r2SCAN+rVV10 gives triclinic C₃₄H₃₂N₄O₈Zn₂ (P1̄, no. 2) an elastic constant (C11) of 37.4 GPa, an elastic constant (C12) of 9.7 GPa, an elastic constant (C13) of 17.5 GPa, an elastic constant (C22) of 29.8 GPa, an elastic constant (C23) of 8.2 GPa and an elastic constant (C33) of 29.0 GPa. r2SCAN+rVV10 predicts that tetragonal Ag₂VSe₄ (P4̄2m, no. 111) has a states at the Fermi level per eV per atom of its element (Ag 4d) of 0.26, a states at the Fermi level per eV per atom of its element (V 3d) of 0.093 and a states at the Fermi level per eV per atom of its element (Se 4p) of 0.72.